Within RPBE//rev-vdW-DF2, Al(C2H5)3 adsorbed on Al-terminated RuAl(100) precovered with 2.5 Me-amd per nm² (1.61 nm² cell, Me-amd: N,N'-dimethylacetamidinate) (remark: a rough estimate, and no saddle; the path's top lies elsewhere) is found to have an energy to press the molecule through the layer, relative to the gas of 2.90 eV.
Within r²SCAN+rVV10//rev-vdW-DF2, WBr5 adsorbed on Si-terminated tetragonal WSi2(112) precovered with 6.4 Cl per nm² (1.24 nm² cell) (remark: the layer has a lower arrangement that the search missed; may include a further rebuilding of the surface; a rough estimate, and no saddle) is found to have an energy to press the molecule through the layer, relative to the gas of 0.50 eV.
Within r²SCAN+rVV10//rev-vdW-DF2, MoO2Br2 adsorbed on the silicon-terminated (112) face of tetragonal MoSi2 already covered with 5.6 iodine atoms per square nanometer (slab cell with a surface area of 1.24 nm²) (remark: the search may have missed a lower arrangement of the layer; a rough estimate, and no saddle) is found to have an energy to press the molecule through the layer, relative to the gas of 0.11 eV.
Al(CH3)3 adsorbed on Al-terminated Al3Ta(110) precovered with 5.7 I per nm² (slab cell with a surface area of 1.4 nm²) was studied in optB88-vdW//rev-vdW-DF2 (remark: a rough estimate, and no saddle), where its energy to press the molecule through the layer, relative to the gas equals 0.15 eV.
the NbCl5 adsorbate on the Si termination of NbSi2(10-12) with an existing CH3 adlayer (6.5 CH3 nm⁻²) (slab cell with a surface area of 1.53 nm²) was studied in optB88-vdW//rev-vdW-DF2 (remark: may include a further rebuilding of the surface; a rough estimate, and no saddle; the path's top lies elsewhere), where its energy to press the molecule through the layer, relative to the gas equals 0.45 eV.
Within RPBE//rev-vdW-DF2, MoO2Cl2 adsorbed on Mo(321) with an Cl precoverage of 7.2 nm⁻² (slab cell with a surface area of 1.11 nm²) (remark: a rough estimate, and no saddle) is found to have an energy to press the molecule through the layer, relative to the gas of 0.87 eV.
Within RPBE//rev-vdW-DF2, Pt(CH3)2(CO)2 adsorbed on Si-terminated PtSi(011) (axes b < a < c) precovered with 5.7 I per nm² (1.58 nm² cell) (remark: a rough estimate, and no saddle) is found to have an energy to press the molecule through the layer, relative to the gas of 2.20 eV.
SiH4 adsorbed on Rh(111) precovered with 11.9 F per nm² (1.01 nm² cell) was studied in rev-vdW-DF2 (remark: a rough estimate, and no saddle), where its energy to press the molecule through the layer, relative to the gas equals 0.42 eV.